First-principles data

| Compound | Symmetry | Case | Functional | Shortest Ir–S separation, defect charge +2 [Å] | off-centre displacement of the Ir atom at charge +2 [Å] | Shortest Ir–S separation, defect charge +1 [Å] | off-centre displacement of the Ir atom at charge +1 [Å] | Shortest Ir–S separation, defect charge 0 [Å] | off-centre displacement of the Ir atom at charge 0 [Å] |
|---|---|---|---|---|---|---|---|---|---|
| zinc-blende ZnS | F-43m | Ir on Zn's site | DD-RSH-CAM | 2.23 | 0.08 | 2.27 | 0.01 | 2.36 | 0.01 |